Simulation summary

| Formula | System | Theory | Remark | Aluminum-27 A-tensor principal value closest to zero [MHz] | Aluminum-27 A-tensor principal value ranked second by magnitude [MHz] | Largest-magnitude principal value of the ²⁷Al hyperfine tensor [MHz] |
|---|---|---|---|---|---|---|
| alpha-Al2O3 | fluorine–vacancy complex (F_{O}–V_{Al}), charge -1, spin 1/2, about C1 symmetry, nucleus: Al with 6 O at 1.85 to 1.97 Å, 4.01 Å from the atom with the most spin | DFT-HSE06 | the isotropic part lacks core polarization | 3.22 | 3.30 | 8.57 |